Simulation summary

Ta-doped Σ7 (321)[-111] symmetric tilt grain boundary of fcc Ir, with 1.21 solute atoms per square nanometre by RPBE (remark: the same calculation in r2SCAN missed its lab check) => energy change on moving the solute from its most stable bulk Ir site to the most stable segregation site (negative if bound) -0.16 eV